First-principles data

With VASP (PBEsol, Makov-Payne), we obtain for three-coordinate oxygen vacancy neighboring scandium and strontium in HfO$_2$ at a relative chemical potential Δμ(O) of −1 eV a thermal trap depth of the first electron of 0.340 eV, a first-electron relaxation energy of 1.01 eV and a binding energy of 2.80 eV.